Q: What does DFT (r2SCAN) give for InIrO [P-1]?
A: The theoretical density is 12.30 g/cm3, the signed distance to the hull of all other phases (positive above) is 111 meV atom⁻¹, the E_coh per atom is 5.08 eV atom⁻¹ and the electronic density of states at the Fermi level N(E_F) is 0.32 per eV per atom.

Task: estimate the DFT (r2SCAN) result for N6TaTi2V [P-4m2].
Answer: theoretical density 6.39 g/cm3, signed distance to the hull of all other phases (positive above) 86 meV atom⁻¹, E_coh per atom 6.40 eV atom⁻¹ and electronic density of states at the Fermi level N(E_F) 0.29 per eV per atom

Task: estimate the r²SCAN+U+rVV10 result for CoF3O2Sn2 [Pc].
Answer: theoretical density 5.53 g/cm3

Q: What does r²SCAN+rVV10 give for Cu4I2O [C2]?
A: The theoretical density is 6.04 g/cm3, the signed distance to the hull of all other phases (positive above) is 42 meV atom⁻¹ and the E_coh per atom is 3.48 eV atom⁻¹.

Task: estimate the DFT (r2SCAN) result for CGa7 [P-1].
Answer: theoretical density 5.57 g/cm3, signed distance to the hull of all other phases (positive above) 39 meV atom⁻¹, E_coh per atom 3.40 eV atom⁻¹ and electronic density of states at the Fermi level N(E_F) 0.16 per eV per atom

Q: What does r²SCAN+U give for CrF6Mg [R-3]?
A: The theoretical density is 3.29 g/cm3 and the signed distance to the hull of all other phases (positive above) is -41 meV atom⁻¹.

Task: estimate the DFT (r2SCAN) result for MoNi2Si2 [R-3m].
Answer: theoretical density 7.30 g/cm3, signed distance to the hull of all other phases (positive above) 252 meV atom⁻¹, E_coh per atom 5.11 eV atom⁻¹ and electronic density of states at the Fermi level N(E_F) 0.38 per eV per atom

Task: estimate the DFT (r2SCAN) result for CuIr3O8 [Immm].
Answer: theoretical density 10.17 g/cm3, signed distance to the hull of all other phases (positive above) -3 meV atom⁻¹, E_coh per atom 4.87 eV atom⁻¹ and electronic density of states at the Fermi level N(E_F) 0.50 per eV per atom

Task: estimate the DFT (r2SCAN) result for CPt3 [P-3].
Answer: theoretical density 17.51 g/cm3, signed distance to the hull of all other phases (positive above) 66 meV atom⁻¹, E_coh per atom 6.10 eV atom⁻¹ and electronic density of states at the Fermi level N(E_F) 1.28 per eV per atom

Q: What does DFT (r2SCAN) give for BaSrPb2Sn2 [P2/m]?
A: The theoretical density is 6.82 g/cm3, the signed distance to the hull of all other phases (positive above) is 18 meV atom⁻¹, the E_coh per atom is 3.27 eV atom⁻¹ and the electronic density of states at the Fermi level N(E_F) is 0.03 per eV per atom.

Q: What does DFT (r2SCAN) give for Cr4Si [R-3m]?
A: The theoretical density is 6.66 g/cm3, the E_coh per atom is 3.81 eV atom⁻¹ and the electronic density of states at the Fermi level N(E_F) is 0.591 per eV per atom.

Q: What does DFT (r2SCAN) give for FeIn2Te4 [Cm]?
A: The theoretical density is 5.47 g/cm3, the signed distance to the hull of all other phases (positive above) is 57 meV atom⁻¹ and the E_coh per atom is 2.95 eV atom⁻¹.

Q: What does r²SCAN+rVV10 give for AgNiPS4 [Pna21]?
A: The theoretical density is 3.97 g/cm3 and the E_coh per atom is 3.72 eV atom⁻¹.

Q: What does DFT (r2SCAN) give for SrCuO2 [P6/mmm]?
A: The theoretical density is 4.75 g/cm3, the signed distance to the hull of all other phases (positive above) is 324 meV atom⁻¹, the E_coh per atom is 4.46 eV atom⁻¹ and the electronic density of states at the Fermi level N(E_F) is 0.07 per eV per atom.
Experimentally, SrCuO2 (Cmcm) has a density of 5.32 g/cm³ (single crystal, X-ray density).

Task: estimate the r²SCAN+rVV10 result for O4SnW [Pnna].
Answer: theoretical density 7.49 g/cm3 and E_coh per atom 5.94 eV atom⁻¹

Q: What does DFT (r2SCAN) give for MoMn4C2 [P21]?
A: The theoretical density is 6.90 g/cm3, the signed distance to the hull of all other phases (positive above) is 65 meV atom⁻¹, the E_coh per atom is 4.86 eV atom⁻¹ and the electronic density of states at the Fermi level N(E_F) is 0.51 per eV per atom.

Task: estimate the r²SCAN+rVV10 result for Al2Co5Te3 [P3m1].
Answer: theoretical density 6.92 g/cm3, signed distance to the hull of all other phases (positive above) 150 meV atom⁻¹, E_coh per atom 4.15 eV atom⁻¹ and electronic density of states at the Fermi level N(E_F) 0.63 per eV per atom

Task: estimate the r²SCAN+rVV10 result for S5Sc2 [C2/c].
Answer: theoretical density 3.10 g/cm3, signed distance to the hull of all other phases (positive above) 63 meV atom⁻¹ and E_coh per atom 4.92 eV atom⁻¹

Task: estimate the r²SCAN+rVV10 result for CoFeSe3 [Pca21].
Answer: theoretical density 5.88 g/cm3, signed distance to the hull of all other phases (positive above) 91 meV atom⁻¹ and E_coh per atom 3.89 eV atom⁻¹

Task: estimate the r²SCAN+rVV10 result for LaCu2Sb2 [P4/nmm] (no spin).
Answer: theoretical density 7.82 g/cm3, E_coh per atom 4.20 eV atom⁻¹ and electronic density of states at the Fermi level N(E_F) 0.268 per eV per atom

Q: What does DFT (r2SCAN) give for Cu2IrRe2S8W [I-42m]?
A: The theoretical density is 8.01 g/cm3, the signed distance to the hull of all other phases (positive above) is 46 meV atom⁻¹ and the E_coh per atom is 4.96 eV atom⁻¹.

Task: estimate the DFT (r2SCAN) result for Nd2ScGe2 [P4/mbm].
Answer: theoretical density 6.41 g/cm3, signed distance to the hull of all other phases (positive above) 34 meV atom⁻¹ and electronic density of states at the Fermi level N(E_F) 0.55 per eV per atom

Q: What does r²SCAN+rVV10 give for BaGa4C5 [P-1]?
A: The theoretical density is 4.85 g/cm3, the signed distance to the hull of all other phases (positive above) is 70 meV atom⁻¹, the E_coh per atom is 5.48 eV atom⁻¹ and the electronic density of states at the Fermi level N(E_F) is 0.18 per eV per atom.

Task: estimate the DFT (r2SCAN) result for FeNbTe2 [P3m1].
Answer: theoretical density 6.52 g/cm3, E_coh per atom 4.22 eV atom⁻¹ and electronic density of states at the Fermi level N(E_F) 0.175 per eV per atom